Cu at the Σ5 (310)[001] symmetric tilt grain boundary in fcc Ir, substituting for Ir 2.9 Å from the boundary plane, one solute atom per 0.94 nm²; r2SCAN meta-GGA (remark: this method missed its lab check); E<sub>seg</sub> relative to a substitutional site in bulk Ir (negative if bound) -0.09 eV